(10-10) surface of fluorinated wurtzite-type ZnO, 11.9 F atoms/nm², ligand transfer F* + HCOOH → HCOO* + HF, which hands HCOO to a top Zn atom (originally bonded to 4 F and 1 O), cell area 1.34 nm² by r2SCAN+rVV10 (remark: the surface is metastable, as it has a lower form) → length of the new O-Zn bond in the product 1.98 Å